First-principles data

Formula & Space group & Case & Theory & Remark & Core-level Zr 3d binding-energy shift (relative to the perfect crystal) [eV] \\
\hline
monoclinic ZrO2 & P21/c & vacancy of Zr, charge -4, atom: Zr with 7 O at 1.95 to 2.41 Å, 3.2 Å from the defect & PBEsol ΔSCF on r2SCAN geometries & such values missed their lab check, which had only other elements & -0.99 \\
HZO & Pc & Pt on the Hf site (Pt_Hf), polar orthorhombic phase, Hf and Zr in alternate (001) planes, charge -2, atom: Zr with 7 O at 2.04 to 2.33 Å and 1 Pt at 2.86 Å, 2.9 Å from the defect & PBEsol ΔSCF on r2SCAN geometries & such values missed their lab check, which had only other elements & -0.35 \\